DFT results

Crystal & Symmetry & Case & Theory & Remark & Result \\
\hline
Ti7W5 & Cmmm & - & MGGAC & - & density of states within about 0.4 eV of the Fermi level 1.283 states/eV per atom \\
NbSTe & Cm & at 3 GPa & rVV10 & doubtful: the average over energy may be far from the value at the Fermi level itself, and can even change the other way & density of states within about 0.4 eV of the Fermi level 0.722 states/eV per atom \\
Ti2PtAl3 & P63/mmc & +3% biaxial strain in the (0001) plane & r²SCAN & - & density of states within about 0.4 eV of the Fermi level 0.469 states/eV per atom; spin polarisation near the Fermi level -14.97 %; largest spin moment on one atom 1.072 μB \\
Cd$_{3}$Se$_{2}$Te & P2/m & - & GGA-PBEsol & - & density of states within about 0.4 eV of the Fermi level 0.324 states/eV per atom \\